First-principles data

According to HSE06, a complex of a substitutional Ga impurity and the H interstitial (Ga$_{\mathrm{Si}}$–H$_{\mathrm{i}}$) in diamond cubic silicon [#227] (remark: shallow levels aren't counted) has a sole stable charge state q of 0 e.